Simulation summary

amorphous InGaZnO4 of low density (5.24 g/cm³), O atom (bonded to 1 In and 2 Ga; 3.21 Å from the defect) at interstitial H (charge -1; as H on metal; nearest metals Zn at 1.7 Å, Zn at 1.8 Å, Zn at 2.9 Å, In at 3.0 Å and Ga at 3.6 Å) / r2SCAN (remark: such values missed their lab check; a learned potential made the glass; usually not the lowest form at this charge; includes a lasting rearrangement of the glass) / ¹⁷O quadrupole coupling constant (C_Q) 6.28 MHz / quadrupolar asymmetry 0.10